Computed values

Crystal & Space group & Theory & Mixing enthalpy with respect to Fm3̄m PdAl₂ and Fm3̄m PtAl₂ [meV/atom] \\
\hline
Pd3PtAl8 & Pm-3m & SCAN+rVV10 & 1.092 \\